Simulation summary

two-atom system of uncharged N and Cr in free space, lowest-energy electronic solution found, head-on encounter, energy as ECM / scalar-relativistic ωB97M-V (remark: not checked against measurements) / classical turning point at 1000 eV 0.3501 Å / classical turning point at 3000 eV 0.2166 Å
two-atom system of uncharged Ca and Bi in free space, lowest-energy electronic solution found, head-on encounter, energy as ECM / scalar-relativistic r2SCAN (remark: not checked against measurements) / classical turning point at 300 eV 0.904 Å / classical turning point at 1000 eV 0.649 Å / classical turning point at 3000 eV 0.4562 Å
two-atom system of uncharged B and K in free space, lowest-energy electronic solution found, head-on encounter, energy as ECM / scalar-relativistic CCSD(T) (remark: not checked against measurements) / classical turning point at 1 eV 1.904 Å / classical turning point at 3 eV 1.654 Å / classical turning point at 10 eV 1.277 Å / classical turning point at 30 eV 0.996 Å / classical turning point at 100 eV 0.734 Å / classical turning point at 300 eV 0.4908 Å
two-atom system of uncharged C and As in free space, lowest-energy electronic solution found, head-on encounter, energy as ECM / scalar-relativistic PBE0 (remark: not checked against measurements) / classical turning point at 1 eV 1.306 Å / classical turning point at 3 eV 1.263 Å / classical turning point at 10 eV 1.160 Å / classical turning point at 30 eV 1.003 Å / classical turning point at 100 eV 0.769 Å / classical turning point at 300 eV 0.556 Å
an isolated pair of neutral Mg and Ru atoms, lowest electronic state found, head-on collision, by centre-of-mass energy / scalar-relativistic MP2 (remark: not checked against measurements) / classical turning point at 3 eV 1.734 Å / classical turning point at 10 eV 1.498 Å / classical turning point at 30 eV 1.245 Å / classical turning point at 100 eV 0.978 Å / classical turning point at 300 eV 0.731 Å / classical turning point at 3000 eV 0.3347 Å
an isolated pair of neutral Si and Kr atoms, lowest electronic state found, head-on collision, by centre-of-mass energy / scalar-relativistic MP2 (remark: not checked against measurements) / classical turning point at 1 eV 2.225 Å / classical turning point at 3 eV 1.938 Å / classical turning point at 10 eV 1.622 Å / classical turning point at 30 eV 1.339 Å / classical turning point at 100 eV 1.019 Å / classical turning point at 300 eV 0.737 Å
two-atom system of uncharged Cr and Te in free space, lowest-energy electronic solution found, head-on encounter, energy as ECM / scalar-relativistic PBE0 (remark: not checked against measurements) / classical turning point at 1 eV 1.932 Å / classical turning point at 3 eV 1.838 Å / classical turning point at 10 eV 1.652 Å / classical turning point at 30 eV 1.412 Å / classical turning point at 100 eV 1.127 Å / classical turning point at 300 eV 0.864 Å
two-atom system of uncharged Ga and Rh in free space, lowest-energy electronic solution found, head-on encounter, energy as ECM / scalar-relativistic MP2 (remark: not checked against measurements; far from CCSD(T), as second order isn't enough) / classical turning point at 1 eV 1.677 Å / classical turning point at 3 eV 1.622 Å / classical turning point at 10 eV 1.496 Å